DFT results

crystal, case, functional, remark, dielectric displacement at the film centre [μC/cm²]
tetragonal (P4mm) BaTiO3(001) sandwiched between SrO-terminated SrRuO3(001) electrodes under short-circuit conditions, "17 cation layers, TiO2-terminated, -2% biaxial strain, cubic perovskite SrRuO3 strained to match the film, abrupt interfaces, single domain", r2SCAN+rVV10, "not checked against measurements; sensitive to spin; a band edge is near the Fermi level in r2SCAN+rVV10, so carriers may spill into the film", 33.2